{"formula": "vacant O site near the interface of orthorhombic-phase Hf0.5Zr0.5O2(100) on amorphous Al2O3", "case": "2.1 Å into the orthorhombic Hf0.5Zr0.5O2 from interface 1, total charge 0, reaction: among the atoms of the O vacancy + H2, a step that breaks Zr-H, Hf-H and Al-O and forms Zr-H, Hf-O and O-H", "xc": "r2SCAN+rVV10", "remark": "one path at one site in one model; not checked against measurements", "initial-state energy, E_IS, with the lone neutral site and H2 in the gas phase as the energy zero [eV]": -0.97}